First-principles data

Within r²SCAN+rVV10, B2 Be9 C4 [R3m] is found to have a ΔEf of -0.2 eV per atom.
Within r²SCAN+U, Mn2 O8 Sr1 [Fddd] is found to have a ΔEf of -1.4 eV per atom.
Co6 Li11 O18 [P1] was studied in r²SCAN+U, where its ΔEf equals -1.6 eV per atom.
Cd2Al2Te5 [C2] was studied in r²SCAN, where its ΔEf equals -0.6 eV per atom.
Within r²SCAN+U, Ac1 F6 Ni1 [C2/m] is found to have a ΔEf of -3.2 eV per atom.
Within r²SCAN, Bi3 Ca1 O4 Te2 [C2] (no spin) is found to have a ΔEf of -1.4 eV per atom.
Ni1 Si2 Tb1 [Cmcm] was studied in PBE, where its ΔEf equals -0.8 eV per atom.
Ag2 I6 Te1 [P-31m] was studied in r²SCAN, where its ΔEf equals -0.2 eV per atom.
technetium(IV) chloride (TcCl4) [Cmmm] was studied in r²SCAN+rVV10, where its ΔEf equals -1.0 eV per atom.
Within r²SCAN, Cs5 F9 Sr2 [C2/m] is found to have a ΔEf of -3.3 eV per atom.
Within r²SCAN, Cs2 F4 Hg1 [I4/mmm] is found to have a ΔEf of -2.4 eV per atom.
Li2 Pd3 Sc3 [P4mm] was studied in PBE, where its ΔEf equals -0.6 eV per atom.
B1 Sn1 Ti2 [R3m] was studied in r²SCAN, where its ΔEf equals -0.5 eV per atom.
Ba1 Se4 Ta2 [Pmm2] was studied in r²SCAN+rVV10, where its ΔEf equals -1.3 eV per atom.
SrTlBi2 [P4/mmm] was studied in r²SCAN, where its ΔEf equals -0.5 eV per atom.
Co3 I8 Li2 [R-3m] was studied in r²SCAN+U, where its ΔEf equals -0.6 eV per atom.
Be2 N2 Ti4 Zr1 [I4/mmm] was studied in r²SCAN, where its ΔEf equals -1.0 eV per atom.
manganese(II) chromate (MnCrO4) [Cmcm] was studied in r²SCAN+U, where its ΔEf equals -1.9 eV per atom.
Within r²SCAN+rVV10, HgCdS2 [I-42d] is found to have a ΔEf of -0.5 eV per atom.
NaCaP [F-43m] was studied in r²SCAN, where its ΔEf equals -1.0 eV per atom.
Li1 Se2 Y1 [R-3m] was studied in r²SCAN+D4, where its ΔEf equals -2.0 eV per atom.
Ac4 S1 Te5 [P21/m] was studied in r²SCAN+rVV10, where its ΔEf equals -2.0 eV per atom.
Al3 Co1 Lu3 Si2 [P-62m] was studied in PBE, where its ΔEf equals -0.7 eV per atom.
Ni1 Sb1 V1 [F-43m] was studied in r²SCAN, where its ΔEf equals -0.2 eV per atom.